DFT results

- monoclinic Cs2Li2PaSe4 (C2/m): r2SCAN+rVV10 electron effective mass m* 7.60 m_0